At the r2SCAN+SOC level, the point defect Mo_Sc (next to 3 C) in Sc8C3O (R-3m) (1-in-16 replacement) shows a density of states within about 0.4 eV of the Fermi level of 0.606 states/eV per atom.

According to r²SCAN, vanadium(III) fluoride (VF3) (Pm-3m) has a lattice constant a of 3.845 Å.

According to Stillinger-Weber (force field), Zn4STe3 (I-42m) has a shear modulus (Hill average) of 28.84 GPa, a Young's modulus (Hill average) of 76.90 GPa, an elastic constant C11 of 106.0 GPa, an elastic constant C12 of 61.44 GPa, an elastic constant C13 of 62.62 GPa and an elastic constant C33 of 106.3 GPa.

According to LDA, the point defect Sb_S in Al2SSe2 (I41md) (1-in-6 replacement) has a net spin moment of the cell of 0.999 μB and a largest spin moment on one atom of 0.297 μB.

According to GGA-PBEsol, Hf3RhS6 (R-3) has a density of states within about 0.2 eV of the Fermi level of 0.465 states/eV per atom, a shear modulus (Hill average) of 52.28 GPa, a Young's modulus (Hill average) of 129.2 GPa, an elastic constant C11 of 153.6 GPa, an elastic constant C12 of 42.35 GPa and an elastic constant C13 of 48.75 GPa.

According to MS0, SrAg2SeTe (P3m1) (remark: doubtful: it includes the strain energy of another functional's geometry) has a formation energy of -0.84 eV/atom.

According to r2SCAN+D3(BJ)+SOC, MgZnSe2 (Pmc21) has an electron effective mass of 0.18 m_e.

At the r²SCAN level, the point defect Hf_Ta in TaNi5 (Cmmm) (1-in-6 replacement) shows a density of states within about 0.4 eV of the Fermi level of 0.904 states/eV per atom.

At the GGA-PBEsol level, Y substituting for Sr in Sr4SbAs (P4/mmm) (1 in 16) shows a substitution energy of 0.71 eV.

According to r²SCAN, As substituting for Ti (site 2 of 2) in D024 TiPd3 (P63/mmc) (1 in 12) has a lattice constant a of 5.516 Å, a lattice constant c of 8.983 Å, a mean distance from the doped site to its 12 nearest neighbours of 2.788 Å and a change in volume per atom of 0.253 %.

At the HSE level, the point defect Pb_Sb (next to 3 Cd and 1 Sb) in Cd3Tl2Sb3 (P-1) (1-in-12 replacement) shows a calculated widest gap near the Fermi level of 0.259 eV and a calculated gap between filled and empty levels of 0.000 eV.

At the mBEEF level, WMoCr (P4/nmm) (remark: doubtful: it includes the strain energy of another functional's geometry) shows a formation energy of 0.16 eV/atom.

According to LDA, the (11-20) surface of NaIrS2 (P-3m1) (7.3 Å film) has an electron affinity of 4.48 eV.

According to HSE, Mg substituting for Sc (8-fold site) in Sc3Pd4Ag (R-3m) (1 in 12) has a density of states within about 0.4 eV of the Fermi level of 0.466 states/eV per atom.

At the r2SCAN+SOC level, the neutral point defect C_i in Ti3RhZn2 (P4mm) (supercell size: 24 atoms, reference: pure elements) (remark: doubtful: it includes the strain energy of another functional's geometry) shows a formation energy of -0.25 eV.

According to GGA-PBEsol, the Zr3TiMo2N6 (100) surface (C2/m) (15.5 Å thick film) has a work function of 3.90 eV.